Computed values

- N3≡Ga• + SH near the polar-face SiO$_2$/GaN interface, 0.7 Å into the GaN from interface 1, the Ga face, (0001), of GaN against SiO2: HISS (remark: one site in one model; shallow levels aren't counted; a lower structure may be missing; the passivant also bonds to other atoms; a nearby site is lower; a lower state of another sort isn't counted; its depth differs with its charge) stable charge state at the VBM of GaN 2 e, most stable defect charge when the Fermi energy is at the bottom of the GaN conduction band 0.00 e
- substitutional Ca on the Ga site near the interface of Al$_2$O$_3$ on GaN(0001), 3.3 Å into the GaN from interface 1, the Ga face, (0001), of GaN against Al2O3: HSE06 (remark: one site in one model; shallow levels aren't counted) stable charge state at the VBM of GaN 1 e, most stable defect charge when the Fermi energy is at the bottom of the GaN conduction band -1 e